Calculated properties

compound & case & theory & lowest stable defect charge state [e] \\
\hline
sinoite (Si2ON2) & Ir_Si defect & DD-RSH-CAM & -4 \\